Computed values

| compound | space group | method | remark | energy relative to the composition-weighted average of PtAl and CoAl in their P213 forms [meV per atom] |
|---|---|---|---|---|
| CoPt<sub>3</sub>Al<sub>4</sub> intermetallic | #146 | LDA | doubtful: it includes the strain energy of another functional's geometry | 27.58 |